Calculated properties

Boltzmann equation in r2SCAN, with N's mass set to 3 predicts that BeWN2 [P63mc] (temperature: 300, mass of: N, mass: 3.0) has a coherence fraction κC/(κP + κC) at 300 K from r2SCAN BTE calculations with one element's mass modified of 0.06 %, a r2SCAN BTE 4ph share of heat-carrying phonon scattering at T = 300 K with mass substitution on one element of 5.7 %, a Λ50 at 300 K (phonon BTE, r2SCAN, mass of one element changed) of 265.8 nm, a r2SCAN phonon thermal conductivity in the a direction at 300 K from Boltzmann transport theory with one element's mass artificially altered of 105.20 W/m-K, a κl,b (300 K, BTE, r2SCAN, mass substitution on one element) of 105.20 W/m-K and a κph ∥ c (300 K, phonon BTE, DFT-r2SCAN, modified mass for one element) of 109.83 W/m-K. Boltzmann equation in r2SCAN, with O's mass set to 4 predicts that vaterite LuBO3 [C2/c] (temperature: 300, mass of: O, mass: 4.0) has a coherence fraction κC/(κP + κC) at 300 K from r2SCAN BTE calculations with one element's mass modified of 4.81 %, a r2SCAN BTE 4ph share of heat-carrying phonon scattering at T = 300 K with mass substitution on one element of 10.5 %, a Λ50 at 300 K (phonon BTE, r2SCAN, mass of one element changed) of 115.2 nm, a r2SCAN phonon thermal conductivity in the a direction at 300 K from Boltzmann transport theory with one element's mass artificially altered of 7.20 W/m-K, a κl,b (300 K, BTE, r2SCAN, mass substitution on one element) of 6.26 W/m-K and a κph ∥ c (300 K, phonon BTE, DFT-r2SCAN, modified mass for one element) of 8.03 W/m-K. Boltzmann equation in r2SCAN+rVV10, with Rh's mass set to 192 predicts that BiRhS [P2_13] (temperature: 300, mass of: Rh, mass: 192.0) has a coherence fraction κC/(κP + κC) at 300 K from r2SCAN BTE calculations with one element's mass modified of 0.00 %, a r2SCAN BTE 4ph share of heat-carrying phonon scattering at T = 300 K with mass substitution on one element of 7.0 %, a Λ50 at 300 K (phonon BTE, r2SCAN, mass of one element changed) of 153.9 nm, a r2SCAN phonon thermal conductivity in the a direction at 300 K from Boltzmann transport theory with one element's mass artificially altered of 17.17 W/m-K, a κl,b (300 K, BTE, r2SCAN, mass substitution on one element) of 17.17 W/m-K and a κph ∥ c (300 K, phonon BTE, DFT-r2SCAN, modified mass for one element) of 17.17 W/m-K.